D0a MoNi$_{3}$ by PBEsol+DMFT => theoretical band-gap energy 0.00 eV
BaFe$_{2}$LuO$_{5}$ [#123] by SevenNet-0 (machine-learned potential) => mean atomic volume 13.2 Å³ per atom
In2S [Fmm2] by r2SCAN => mean atomic volume 26.4 Å³ per atom
Co$_{4}$Cu$_{3}$Ni [#166], at 7.5 GPa by LDA => net spin moment 0.78 μB per atom
Mn$_{2}$MoNiO$_{6}$ [#146] by HSE06 (remark: doubtful) => largest local spin magnetic moment μ$_{spin}$ 4.231 Bohr magnetons
Cu$_{3}$S$_{4}$Zr [#215] by PBEsol => polycrystalline Poisson's ratio ν (Hill average) 0.292, longitudinal sound speed in the polycrystalline material 3.820 km/s, polycrystalline transverse sound velocity 2.072 km/s, θ$_{D}$ from elastic constants 251.7 K
NaHCl2 [Pnnm], +1.5% uniaxial strain along [010] by DD-PBE0 => theoretical band-gap energy 8.80 eV
Cs$_{3}$KO$_{6}$Rb$_{2}$ [#44], -1.2% biaxial strain in the (001) plane by HSE06 => maximum first-shell bond length around rubidium 3.098 Å, perpendicular strain ε$_{⊥}$ along the (001) normal 0.610 %
AlPtV [#194] by PBEsol => net spin moment 0.06 μB per atom
Ag$_{2}$CdGeSe$_{3}$Te [#8], -1% uniaxial strain along [100] by HSE06 => theoretical smallest valence-to-conduction band gap at the same k-point 0.780 eV, ΔE vs. the undeformed cell 0.466 meV/atom, uniaxial stress (+ tensile, − compressive) -0.495 GPa
Mo2AgAlO8 [P-3m1] by PBEsol => m$_{e}$* 1.86 m_e
Al$_{2}$CrIr$_{2}$NiTi$_{2}$ [#115] by r2SCAN (remark: doubtful) => lowest zone-centre optic mode frequency (negative when imaginary) 119.7 cm^-1